{"compound": "Ba2Ga7Sn", "space_group": "P-4m2", "system": "neutral Ba vacancy, 30-atom cell", "method": "DFT (PBEsol)", "remark": "doubtful", "density of states within about 0.4 eV of the Fermi level [states/eV per atom]": 0.330}
{"compound": "Ir3 Si1", "space_group": "No. 140", "system": "substitutional vanadium impurity at the Si site, 1 out of 8", "method": "PBEsol+DMFT", "largest lasting moment of a d shell in the paramagnet [μB]": 0.000, "largest instantaneous moment of a d shell [μB]": 1.738}
{"compound": "Heusler TiCu2Al", "system": "substitutional Ag impurity at the Cu site, 1 out of 16", "method": "DFT (PBEsol)", "density of states within about 0.4 eV of the Fermi level [states/eV per atom]": 0.459}
{"compound": "La12 Sc1 Y3", "space_group": "No. 123", "system": "neutral Sc antisite on the Y site (site 1 of 2), 32-atom host supercell", "method": "r²SCAN+SOC", "density of states within about 0.4 eV of the Fermi level [states/eV per atom]": 1.432}
{"compound": "Ni1 Sn1 Zr4", "space_group": "No. 124", "system": "neutral vacant Sn site, 24-atom cell, chemical potentials of the pure elements", "method": "AM05", "remark": "doubtful: it includes the strain energy of another functional's geometry", "formation energy [eV]": 2.47}
{"compound": "Nb4 Si1 Zn1 (101)", "space_group": "No. 124", "system": "thickness t = 5.9 Å", "method": "r2SCAN meta-GGA", "mean distance to the nearest neighbour [Å]": 2.593, "distance between the film's outermost nuclei [Å]": 4.315, "shortest distance between two atoms [Å]": 2.512}
{"compound": "CaGaI3", "space_group": "C2/m", "system": "(110) surface, 19.4 Å film", "method": "HSE06 hybrid DFT", "electron affinity [eV]": 2.50}
{"compound": "LiBeAs", "space_group": "P63mc", "method": "HSE06 hybrid DFT", "theoretical widest gap near the Fermi level [eV]": 1.953, "theoretical gap between filled and empty levels [eV]": 1.953}
{"compound": "O8 Si3 W1", "space_group": "No. 71", "method": "DFT (PBEsol)", "remark": "doubtful: the cell and its end members may not have kept one structure", "energy of mixing from SiO2 and WO2 in the P42/mnm structure [meV/atom]": 199.0}
{"compound": "ullmannite-type IrSbSe (001)", "system": "thickness t = 12.4 Å", "method": "SCAN", "theoretical band gap [eV]": 0.44}
{"compound": "Ti2PdN", "space_group": "P63/mmc", "system": "neutral Ti vacancy, 32-atom cell, from the pure elements", "method": "HSE06 hybrid DFT", "remark": "doubtful: it includes the strain energy of another functional's geometry", "formation energy [eV]": 2.99}
{"compound": "Au2 Ga1 Sb1", "space_group": "No. 122", "method": "DFT (PBEsol)", "lowest optical phonon at the zone centre (negative if imaginary) [cm⁻¹]": 28.28}
{"compound": "Ag1 Br6 Cs2 Cu1 (100)", "space_group": "No. 139", "system": "thickness t = 7.4 Å", "method": "HSE06 hybrid DFT", "electron affinity [eV]": 5.53}
{"compound": "C1 Hf1 S1 Zr1", "space_group": "No. 187", "system": "substitutional P impurity at the S site (next to 6 Hf), 1 out of 8", "method": "r2SCAN meta-GGA", "substitution energy [eV]": 0.84}
{"compound": "S9 Se1 Ta2 W3", "space_group": "No. 160", "system": "neutral vacant W site (site 3 of 3), 45-atom host supercell", "method": "r²SCAN+rVV10", "density of states within about 0.4 eV of the Fermi level [states/eV per atom]": 0.320}
{"compound": "In1 Sn2 Y2", "space_group": "No. 127", "method": "r²SCAN+D3(BJ)-ATM", "remark": "doubtful", "density of states within about 0.2 eV of the Fermi level [states/eV per atom]": 0.555}